Computed values

compound; symmetry; case; functional; remark; result
wurtzite AlN; P63mc; Si on Al's site next to interstitial N, charge -1, spin 1/2, about C1 symmetry, nucleus: Al with 4 N at 1.86 to 1.90 Å, 4.98 Å from the atom with the most spin; HSE06; "this charge is never the stable one; the isotropic part lacks core polarization"; "a_iso(²⁷Al) 25.4 MHz; b(²⁷Al) = (A∥ − A_iso)/2 1.05 MHz"
wurtzite CdSe (P63mc) with Cl on 1.39% of the Se sites (2.4×10²⁰ cm⁻³); -; periodic array of neutral dopants, at the undoped r2SCAN+rVV10 lattice, no spin-orbit coupling; r²SCAN; not checked against measurements; EF relative to the CB edge 0.802 eV
Si(111) with a single hydrogen atom chemisorbed on each first-layer silicon atom; -; "etch step (*Si)SiI3 + HI(g) → *SiH + SiI4(g) (HI breaking the last Si-Si back bond; once the site has reacted with 2 HI), periodic slab with a lateral area of 1.15 nm²"; r2SCAN+rVV10; not checked against measurements; "initial-state adsorption energy Ead (negative for binding) -0.24 eV; energy of reaction for the most favourable site examined, with reactants and products at infinite separation -1.30 eV"
Ir(CH₂CHCH₂)₃/Ir(100); -; -; rev-vdW-DF2; -; "shortest C–Ir bond length between adsorbate and surface 2.13 angstrom; longest iridium-carbon bond length in the adsorbate 2.45 angstrom; longest intra-adsorbate C-C bond length 1.50 angstrom; intramolecular Ir–H bond length of the adsorbed species 1.95 angstrom; intramolecular C–H bond length of the adsorbed species 1.16 angstrom"